DFT results

## wurtzite GaN (P63mc), As on N's site next to Mg on Ga's site, charge 0, spin 1/2, about C3v symmetry
DD-PBE0 on HSE06 geometries results
net unpaired spin on all arsenic atoms combined: 0.51 electrons
net unpaired spin on all gallium atoms combined: 0.06 electrons
net unpaired spin on all magnesium atoms combined: 0.06 electrons
net unpaired spin on all nitrogen atoms combined: 0.38 electrons

## zinc-blende GaAs (F-43m), As on Ga's site next to Sn on Ga's site, charge 0, spin 1/2, about Cs symmetry
PBEsol on HSE06 geometries results
net unpaired spin on all arsenic atoms combined: 0.75 electrons
net unpaired spin on all gallium atoms combined: 0.24 electrons
net unpaired spin on all tin atoms combined: 0.01 electrons

## cubic In₂O₃, As-on-O substitution, charge +2, spin 1/2, about C1 symmetry
PBEsol on HSE06 geometries results
remark: this charge is never the stable one
net unpaired spin on all arsenic atoms combined: 0.52 electrons
net unpaired spin on all indium atoms combined: 0.09 electrons
net unpaired spin on all oxygen atoms combined: 0.39 electrons